rSCAN predicts that a neutral vacant nitrogen site (site 3 of 4) in yttrium scandium nitride (YSc5N6) (space group #10) (24-site supercell, all Δμ = 0 relative to the elemental phases) (remark: doubtful: it includes the strain energy of another functional's geometry) has an E_form of 4.05 eV.